Compound; Space group; Case; Functional; Remark; Result
CHCO adsorbed on W(110); -; -; r2SCAN+rVV10//rev-vdW-DF2; the same calculation in rev-vdW-DF2 missed its lab check; ΔEf (vs. CH4(g), H2O(g), H2(g)) 0.99 eV
pair of neutral Ti and Bi atoms in vacuum; -; ΔE = E_pair − ΣE_atom, lowest electronic state identified; scalar-relativistic Hartree-Fock; "not checked against measurements; lacks spin-orbit coupling, which matters here"; "E_int at R = 1.1 Å 141.6 eV; E_int at R = 1.2 Å 97.67 eV; E_int at R = 1.3 Å 67.35 eV; E_int at R = 1.4 Å 46.81 eV; E_int at R = 1.5 Å 32.75 eV; E_int at R = 1.6 Å 22.71 eV"
O vacancy close to the interface between SiO2 and the underlying Si3N4; -; at a depth of 0.2 Å in amorphous Si3N4 from interface 1, 2-fold coordinated by Si; hybrid DFT (HSE06); one site in one model; "total spin magnetization in charge state 0 0.00 μ_B; smallest Si-Si interatomic distance across the vacant site (charge state 0) 2.43 angstrom"
ScAg2In; Fm-3m; r2SCAN structure; LAK; -; "ballistic-limit conductance per cross-sectional area, current crossing the (001) plane 0.431 ×10¹⁵ S/m²; ballistic-limit conductance per cross-sectional area, current crossing the (110) plane 0.441 ×10¹⁵ S/m²; ballistic-limit conductance per cross-sectional area, current crossing the (111) plane 0.470 ×10¹⁵ S/m²"
O-precovered Ru(0001) (0.25 ML, hcp sites, 2×2); -; Se atom (bonded to 2 H, and to Ru of the surface) of intact adsorbed H2Se, surface coverage 0.99 nm⁻²; r2SCAN ΔSCF on r2SCAN+rVV10 geometries; "its lab check passed, but had no case like this; its calibration, in a metal, may not carry over; at best metastable, as a reacted form is lower"; binding energy of the Se 3d5/2 photoemission line (zero at the Fermi level, calibrated using one measured line) 56.01 eV
BCl3 adsorbed on Mo(111); -; -; rev-vdW-DF2; -; "minimum adsorbate–surface Cl–Mo distance 2.50 angstrom; minimum adsorbate–surface B–Mo distance 2.29 angstrom; maximum Cl–B bond distance in the adsorbate 1.97 angstrom"
β-phase Si3N4(0001) with mixed surface termination, 6.0 NH2 plus 6.0 NH per nm²; -; "etch step (*N)2SiF2 + H(g) → (*N)SiF2• + *NH (H• breaking the Si-N back bond, from the N side; once the site has reacted with 1 HF; the site also has a dative bond to *NH2), simulation cell with a 1.50 nm² cross-section parallel to the surface"; r2SCAN+rVV10; -; "ZPE(TS) − ZPE(adsorbed state) 0.04 eV; change in zero-point energy from the separated reactants to the transition state 0.09 eV; zero-point vibrational energy correction to the adsorption energy before reaction 0.06 eV"
free-standing rutile (P42/mnm) SnO2(101) slab with 6 cation layers; -; 2 F in place of one O, substitution density 1 per 27 Å² on each surface; r2SCAN+rVV10; "not checked against measurements; the k-mesh can miss a band edge"; "ionization energy averaged over both surfaces 9.10 eV; mean electron affinity of the two faces 7.20 eV; calculated VBM–CBM gap (counting any surface states) 1.90 eV"